Calculated properties

Crystal; System; Theory; Remark; Result
Si vacancy near the HfO2/Si(001) interface; 3.1 Å into the Si from interface 1, the upper (001) face of Si against HfO2, at a site bonded to 4 Si; DFT-HSE06; "one site in one model; one charge is only metastable; includes a wider rearrangement of the stack; this method missed its lab check"; "transition level above valence band of Si (0/-1) 1.23 eV; transition level below conduction band of Si (0/-1) -0.10 eV; transition level above valence band of amorphous HfO2 (0/-1) 3.44 eV; transition level below conduction band of amorphous HfO2 (0/-1) 2.12 eV"
O3≡Si• dangling bond near the SiO2/Si(001) interface; 3.1 Å into the amorphous SiO2 from interface 1; HISS; "one site in one model; one charge is only metastable; the same calculation in HSE06 missed its lab check"; transition level above valence band of Si (0/-1) 1.89 eV
Si_3≡Si• defect near the interface of the HfO2/SiO2/Si(001) stack; 0.6 Å into the Si from interface 1, the upper (001) face of Si against SiO2; TASK; "one site in one model; one charge is only metastable; the same calculation in HSE06 failed its lab check"; transition level above valence band of Si (+1/0) -0.33 eV
Si vacancy near the Si4O5N2/Si(001) interface; 1.8 Å into the Si from interface 2, at a site bonded to 4 Si; DFT-HSE06; "one site in one model; one charge is only metastable; includes a wider rearrangement of the stack; this method missed its lab check"; "transition level above valence band of Si (+2/0) -0.15 eV; transition level below conduction band of Si (+2/0) 1.28 eV; transition level above valence band of amorphous Si4O5N2 (+2/0) 2.05 eV; transition level below conduction band of amorphous Si4O5N2 (+2/0) 3.95 eV"
Si vacancy near the Si3N4/Si(001) interface; 3.8 Å into the Si from interface 1; DFT-r2SCAN; "one site in one model; one charge is only metastable; the defect moves or rebonds away from this site; includes a wider rearrangement of the stack; the same calculation in HSE06 missed its lab check"; "transition level above valence band of Si (+2/0) -0.05 eV; transition level above valence band of Si (+1/0) -0.07 eV"
O vacancy near the interface of Hf0.5Zr0.5O2 on SiO2 on Si(001); 1.7 Å into the amorphous SiO2 from interface 3, the second interface of SiO2 with Hf0.5Zr0.5O2, at a site bonded to 2 Si; HISS; "one site in one model; one charge is only metastable; the same calculation in HSE06 missed its lab check"; transition level above valence band of Si (+1/0) -0.66 eV
N replacing one Si atom near the interface of the Al2O3/Si(001) stack after H addition; 3.5 Å into the Si from interface 1, the upper (001) face of Si against Al2O3; HISS; "one site in one model; one charge is only metastable; the passivant doesn't stay bonded at the defect; the same calculation in HSE06 missed its lab check"; "transition level above valence band of Si (+1/0) -0.22 eV; transition level above valence band of Si (0/-1) 1.89 eV; transition level above valence band of Si (0/-2) 1.67 eV"
Si dangling bond back-bonded to two N and one O near the Si2N2O/Si(001) interface; 3.4 Å into the amorphous Si2N2O from interface 2; DFT-HSE06; "one site in one model; one charge is only metastable; this method missed its lab check"; "transition level above valence band of Si (+1/0) 1.79 eV; transition level below conduction band of Si (+1/0) -0.66 eV; transition level above valence band of amorphous Si2N2O (+1/0) 3.45 eV; transition level below conduction band of amorphous Si2N2O (+1/0) 1.56 eV; transition level above valence band of Si (+1/-1) 1.62 eV; transition level below conduction band of Si (+1/-1) -0.50 eV"